{"formula": "gaseous LuH2", "case": "name: lutetium dihydride", "xc": "binary-encounter-Bethe (BEB) theory on Hartree-Fock orbitals with an ωB97M-V threshold", "remark": "not checked against measurements; Hartree-Fock's electronic state may differ from DFT's", "electron-impact TICS at 50 eV [Å²]": 6.08, "electron-impact TICS at 70 eV [Å²]": 6.05, "electron-impact TICS at 100 eV [Å²]": 5.69, "electron-impact TICS at 200 eV [Å²]": 4.49, "electron-impact TICS at 500 eV [Å²]": 2.87, "electron-impact TICS at 1000 eV [Å²]": 1.91}
{"formula": "gaseous VCp2", "case": "name: bis(cyclopentadienyl)vanadium", "xc": "binary-encounter-Bethe (BEB) theory on Hartree-Fock orbitals with an ωB97M-V threshold", "remark": "not checked against measurements; Hartree-Fock's electronic state may differ from DFT's", "electron-impact TICS at 50 eV [Å²]": 24.7, "electron-impact TICS at 70 eV [Å²]": 25.9, "electron-impact TICS at 100 eV [Å²]": 25.1, "electron-impact TICS at 200 eV [Å²]": 19.9, "electron-impact TICS at 500 eV [Å²]": 11.7, "electron-impact TICS at 1000 eV [Å²]": 7.14}
{"formula": "gaseous IrCp(SMe2)", "case": "name: (cyclopentadienyl)(dimethyl sulfide)iridium", "xc": "binary-encounter-Bethe (BEB) theory on Hartree-Fock orbitals with an ωB97M-V threshold", "remark": "not checked against measurements; Hartree-Fock's electronic state may differ from DFT's; a ground state's spin is unsure", "electron-impact TICS at 50 eV [Å²]": 26.8, "electron-impact TICS at 70 eV [Å²]": 27.9, "electron-impact TICS at 100 eV [Å²]": 26.9, "electron-impact TICS at 200 eV [Å²]": 21.1, "electron-impact TICS at 500 eV [Å²]": 12.3, "electron-impact TICS at 1000 eV [Å²]": 7.41}
{"formula": "gaseous MgO", "case": "name: magnesium monoxide", "xc": "binary-encounter-Bethe (BEB) theory on Hartree-Fock orbitals with an ωB97M-V threshold", "remark": "not checked against measurements; spin-contaminated", "electron-impact TICS at 50 eV [Å²]": 4.42, "electron-impact TICS at 70 eV [Å²]": 4.42, "electron-impact TICS at 100 eV [Å²]": 4.16, "electron-impact TICS at 200 eV [Å²]": 3.21, "electron-impact TICS at 500 eV [Å²]": 1.86, "electron-impact TICS at 1000 eV [Å²]": 1.13}
{"formula": "gaseous SnCpMe3", "case": "name: (cyclopentadienyl)trimethyltin", "xc": "binary-encounter-Bethe (BEB) theory on Hartree-Fock orbitals with an ωB97M-V threshold", "remark": "not checked against measurements", "electron-impact TICS at 50 eV [Å²]": 22.9, "electron-impact TICS at 70 eV [Å²]": 23.9, "electron-impact TICS at 100 eV [Å²]": 23.0, "electron-impact TICS at 200 eV [Å²]": 17.8, "electron-impact TICS at 500 eV [Å²]": 10.3, "electron-impact TICS at 1000 eV [Å²]": 6.19}
{"formula": "gaseous TaFCl2", "case": "name: dichlorofluorotantalum", "xc": "binary-encounter-Bethe (BEB) theory on Hartree-Fock orbitals with an ωB97M-V threshold", "remark": "not checked against measurements; Hartree-Fock's electronic state may differ from DFT's; a ground state's spin is unsure; spin-contaminated", "electron-impact TICS at 50 eV [Å²]": 10.7, "electron-impact TICS at 70 eV [Å²]": 11.3, "electron-impact TICS at 100 eV [Å²]": 11.0, "electron-impact TICS at 200 eV [Å²]": 8.84, "electron-impact TICS at 500 eV [Å²]": 5.25, "electron-impact TICS at 1000 eV [Å²]": 3.20}
{"formula": "gaseous TiCl(NH2)", "case": "name: amidochlorotitanium", "xc": "binary-encounter-Bethe (BEB) theory on Hartree-Fock orbitals with an ωB97M-V threshold", "remark": "not checked against measurements; Hartree-Fock's electronic state may differ from DFT's", "electron-impact TICS at 50 eV [Å²]": 9.19, "electron-impact TICS at 70 eV [Å²]": 9.65, "electron-impact TICS at 100 eV [Å²]": 9.38, "electron-impact TICS at 200 eV [Å²]": 7.49, "electron-impact TICS at 500 eV [Å²]": 4.43, "electron-impact TICS at 1000 eV [Å²]": 2.70}
{"formula": "gaseous Si(NC4H8)", "case": "name: (pyrrolidino)silicon", "xc": "binary-encounter-Bethe (BEB) theory on Hartree-Fock orbitals with an ωB97M-V threshold", "remark": "not checked against measurements", "electron-impact TICS at 50 eV [Å²]": 15.2, "electron-impact TICS at 70 eV [Å²]": 15.7, "electron-impact TICS at 100 eV [Å²]": 15.0, "electron-impact TICS at 200 eV [Å²]": 11.6, "electron-impact TICS at 500 eV [Å²]": 6.71, "electron-impact TICS at 1000 eV [Å²]": 4.04}
{"formula": "gaseous GeH2(NH2)", "case": "name: amidodihydridogermanium", "xc": "binary-encounter-Bethe (BEB) theory on Hartree-Fock orbitals with an ωB97M-V threshold", "remark": "not checked against measurements", "electron-impact TICS at 50 eV [Å²]": 6.83, "electron-impact TICS at 70 eV [Å²]": 6.98, "electron-impact TICS at 100 eV [Å²]": 6.59, "electron-impact TICS at 200 eV [Å²]": 5.01, "electron-impact TICS at 500 eV [Å²]": 2.84, "electron-impact TICS at 1000 eV [Å²]": 1.70}
{"formula": "gaseous Ir(iPr-amd)(CO)", "case": "name: carbonyl(N,N'-diisopropylacetamidinato)iridium", "xc": "binary-encounter-Bethe (BEB) theory on Hartree-Fock orbitals with an ωB97M-V threshold", "remark": "not checked against measurements; Hartree-Fock's electronic state may differ from DFT's", "electron-impact TICS at 50 eV [Å²]": 30.9, "electron-impact TICS at 70 eV [Å²]": 33.1, "electron-impact TICS at 100 eV [Å²]": 32.6, "electron-impact TICS at 200 eV [Å²]": 26.3, "electron-impact TICS at 500 eV [Å²]": 15.6, "electron-impact TICS at 1000 eV [Å²]": 9.52}
{"formula": "gaseous ZrCl(NMe2)2", "case": "name: chlorobis(dimethylamido)zirconium", "xc": "binary-encounter-Bethe (BEB) theory on Hartree-Fock orbitals with an ωB97M-V threshold", "remark": "not checked against measurements; Hartree-Fock's electronic state may differ from DFT's", "electron-impact TICS at 50 eV [Å²]": 21.8, "electron-impact TICS at 70 eV [Å²]": 23.1, "electron-impact TICS at 100 eV [Å²]": 22.4, "electron-impact TICS at 200 eV [Å²]": 17.7, "electron-impact TICS at 500 eV [Å²]": 10.4, "electron-impact TICS at 1000 eV [Å²]": 6.28}
{"formula": "gaseous Ni(acac)", "case": "name: (acetylacetonato)nickel", "xc": "binary-encounter-Bethe (BEB) theory on Hartree-Fock orbitals with an ωB97M-V threshold", "remark": "not checked against measurements; Hartree-Fock's electronic state may differ from DFT's", "electron-impact TICS at 50 eV [Å²]": 13.8, "electron-impact TICS at 70 eV [Å²]": 15.2, "electron-impact TICS at 100 eV [Å²]": 15.4, "electron-impact TICS at 200 eV [Å²]": 13.1, "electron-impact TICS at 500 eV [Å²]": 8.24, "electron-impact TICS at 1000 eV [Å²]": 5.17}
{"formula": "gaseous SnMe(SiH3)", "case": "name: methyl(silyl)tin", "xc": "binary-encounter-Bethe (BEB) theory on Hartree-Fock orbitals with an ωB97M-V threshold", "remark": "not checked against measurements", "electron-impact TICS at 50 eV [Å²]": 12.4, "electron-impact TICS at 70 eV [Å²]": 12.2, "electron-impact TICS at 100 eV [Å²]": 11.2, "electron-impact TICS at 200 eV [Å²]": 8.16, "electron-impact TICS at 500 eV [Å²]": 4.49, "electron-impact TICS at 1000 eV [Å²]": 2.65}
{"formula": "gaseous SrCp", "case": "name: (cyclopentadienyl)strontium", "xc": "binary-encounter-Bethe (BEB) theory on Hartree-Fock orbitals with an ωB97M-V threshold", "remark": "not checked against measurements", "electron-impact TICS at 50 eV [Å²]": 16.3, "electron-impact TICS at 70 eV [Å²]": 16.1, "electron-impact TICS at 100 eV [Å²]": 14.9, "electron-impact TICS at 200 eV [Å²]": 11.1, "electron-impact TICS at 500 eV [Å²]": 6.24, "electron-impact TICS at 1000 eV [Å²]": 3.73}
{"formula": "gaseous Fe(allyl)2", "case": "name: bis(allyl)iron", "xc": "binary-encounter-Bethe (BEB) theory on Hartree-Fock orbitals with an ωB97M-V threshold", "remark": "not checked against measurements; Hartree-Fock's electronic state may differ from DFT's", "electron-impact TICS at 50 eV [Å²]": 16.4, "electron-impact TICS at 70 eV [Å²]": 17.6, "electron-impact TICS at 100 eV [Å²]": 17.4, "electron-impact TICS at 200 eV [Å²]": 14.3, "electron-impact TICS at 500 eV [Å²]": 8.67, "electron-impact TICS at 1000 eV [Å²]": 5.34}
{"formula": "gaseous IrCp(NH3)", "case": "name: ammine(cyclopentadienyl)iridium", "xc": "binary-encounter-Bethe (BEB) theory on Hartree-Fock orbitals with an ωB97M-V threshold", "remark": "not checked against measurements; Hartree-Fock's electronic state may differ from DFT's", "electron-impact TICS at 50 eV [Å²]": 21.9, "electron-impact TICS at 70 eV [Å²]": 22.7, "electron-impact TICS at 100 eV [Å²]": 21.8, "electron-impact TICS at 200 eV [Å²]": 17.1, "electron-impact TICS at 500 eV [Å²]": 10.0, "electron-impact TICS at 1000 eV [Å²]": 6.05}